DFT results

| Crystal | Symmetry | Functional | Formation energy per atom [eV per atom] |
|---|---|---|---|
| Y$_8$Bi$_2$Te$_3$S$_3$ | C2/m, monoclinic | r²SCAN | -1.6 |